{"formula": "Na4Cr3NpS8", "sg": "R-3m", "xc": "DFT-r2SCAN", "valence-band hole effective mass within the ab plane [m0]": 18}
{"formula": "C18H18N4O4", "sg": "P-1", "xc": "r²SCAN+rVV10", "hole eff. mass (7° from c) [m0]": 15, "effective hole mass along a direction tilted 7° from the normal to the b–c plane [m0]": 49}